N_O near the a-Al2O3/a-InGa3Zn2O8 interface (layer: amorphous Al2O3, distance from interface 1: 0.7 Å, bonded atoms: 3 Al) was studied in HISS (remark: one site in one model; includes a wider rearrangement of the stack; not converged with the cell's size; an unsure charge correction; the same calculation in HSE06 missed its lab check), where its transition level above valence band of amorphous InGa3Zn2O8 (+5/+4) equals 1.86 eV and its transition level above valence band of amorphous InGa3Zn2O8 (+4/+1) equals 2.01 eV.
N_O near the a-HfO2/a-InGa3Zn2O8 interface (a-InGa3Zn2O8 side, 0.1 Å from interface 1, local coordination 2 Hf + 1 In) was studied in TASK (remark: one site in one model; a metastable level in HSE06; includes a wider rearrangement of the stack; not converged with the cell's size; the same calculation in HSE06 missed its lab check), where its transition level above valence band of amorphous InGa3Zn2O8 (0/-1) equals 1.41 eV.